Within DFT-r2SCAN, GeSc2Se2Te2 (space group I-4m2, tetragonal) (+1.6% biaxial strain in (001), no Poisson relaxation) is found to have an energy relative to the unstrained cell of 6.052 meV/atom and a mean in-plane stress, positive in tension of 2.262 GPa.
Within DFT-PBEsol, Ti2SiGeO8 (space group Imm2, orthorhombic) (-3% (001) biaxial strain) is found to have an energy relative to the unstrained cell of 21.76 meV/atom and a mean in-plane stress, positive in tension of -12.83 GPa.
beta-quartz silicon dioxide (+1.2% (10-10) biaxial strain) was studied in DFT-PBEsol, where its energy relative to the unstrained cell equals 2.414 meV/atom and its mean in-plane stress, positive in tension equals 2.471 GPa.
famatinite-type Cu3AsSe4 (-1% (001) biaxial strain) was studied in PET-OMat-S (machine-learned potential), where its energy relative to the unstrained cell equals 0.957 meV/atom and its mean in-plane stress, positive in tension equals -0.687 GPa.